Computed values

When Mo2AsP [Pmc21] is calculated with optPBE-vdW, the E_f is -0.33 eV atom⁻¹.
When BiC2Sb3Y8 [Amm2] is calculated with HSE, the E_f is -0.93 eV atom⁻¹.
We ran GGA-PBEsol on CNbTi2 [C2/m] and found that its E_f is -0.47 eV atom⁻¹.
We ran r²SCAN on NPdTi2 [P6_3/mmc] and found that its E_f is -1.25 eV atom⁻¹.
We ran OFR2 on CaSn2Te3 [P-3m1] (remark: doubtful: it includes the strain energy of another functional's geometry) and found that its E_f is -0.73 eV atom⁻¹.
When BiBr3 [R-3] is calculated with HSE06+D3(BJ), the E_f is -0.98 eV atom⁻¹. Experimentally, BiBr3 (P21/c) has a formation enthalpy of -276.1 kJ/mol (298 K).
We ran HSE on As2Ga5InN3P [Cm] (remark: doubtful: it includes the strain energy of another functional's geometry) and found that its E_f is -0.05 eV atom⁻¹.
We ran PET-MAD-S 1.6 (machine-learned potential) on BaSr7Pb2Te10 [Amm2] and found that its E_f is -1.76 eV atom⁻¹.
When Al3Ca2Pt [R-3m] is calculated with SevenNet-0 (machine-learned potential), the E_f is -0.67 eV atom⁻¹.
We ran PET-MAD-S 1.6 (machine-learned potential) on AgAl3Cu3 [R3m] and found that its E_f is 0.04 eV atom⁻¹.
When Fe2Co2Pd4As3P [Fmm2] is calculated with MACE-MPA-0 (machine-learned potential), the E_f is -0.38 eV atom⁻¹.
We ran GGA-PBEsol on Hf2Ir9Nb [P-3m1] and found that its E_f is -0.73 eV atom⁻¹.
We ran rev-vdW-DF2 on Al5GaS6 [Cm] and found that its E_f is -0.94 eV atom⁻¹.
When RbKMnF6 [F-43m] is calculated with r²SCAN+rVV10 (remark: doubtful: it includes the strain energy of another functional's geometry), the E_f is -3.03 eV atom⁻¹.
We ran r²SCAN+D4 on Cd2Cs2OSe2 [C2/m] and found that its E_f is -1.20 eV atom⁻¹.
When AlAs4Ga7P4 [R3m] is calculated with PET-OMat-S (machine-learned potential), the E_f is -0.39 eV atom⁻¹.
We ran HSE on O3VZn [Cmcm] and found that its E_f is -2.23 eV atom⁻¹.
We ran r²SCAN+rVV10 on GePb6Se8Sn [Cm] and found that its E_f is -0.41 eV atom⁻¹.
When Mg3S4Se2Zn3 [Cm] is calculated with HSE (remark: doubtful: it includes the strain energy of another functional's geometry), the E_f is -1.22 eV atom⁻¹.
We ran r²SCAN+rVV10 on Co2Ge2Y [P4/nmm] and found that its E_f is -0.52 eV atom⁻¹.
We ran GGA-PBEsol on Cu2GaGeLa [P4/nmm] and found that its E_f is -0.56 eV atom⁻¹.
When Cu2In4Sr3 [C2/m] is calculated with HSE (remark: doubtful: it includes the strain energy of another functional's geometry), the E_f is -0.36 eV atom⁻¹.
When MgHfPtZn [F-43m] is calculated with PET-OMAD-S (machine-learned potential), the E_f is -0.64 eV atom⁻¹.
We ran GGA-PBEsol on Au5Sn [R32] and found that its E_f is -0.06 eV atom⁻¹. As measured, Au5Sn (R32) has a formation enthalpy of -34.8 kJ/mol (ζ′, hcp).